First-principles data

r2SCAN with spin–orbit coupling run on tetragonal Li₂TaNbO₆ (space group P4mm, #99), electron carriers finished: Seebeck coefficient at 600 K (doping 1e+18 per cm³) = -618 μV/K, Seebeck coefficient at 600 K (doping 1e+19 per cm³) = -420 μV/K, Seebeck coefficient at 600 K (doping 1e+20 per cm³) = -224 μV/K, Seebeck coefficient at 600 K (doping 1e+21 per cm³) = -53 μV/K
HSE06 with spin–orbit coupling run on tetragonal CdZnTe₂ (space group P4̄m2, #115), hole transport finished: Seebeck coefficient at 600 K (doping 1e+18 per cm³) = 544 μV/K, Seebeck coefficient at 600 K (doping 1e+19 per cm³) = 350 μV/K, Seebeck coefficient at 600 K (doping 1e+20 per cm³) = 177 μV/K, Seebeck coefficient at 600 K (doping 1e+21 per cm³) = 58 μV/K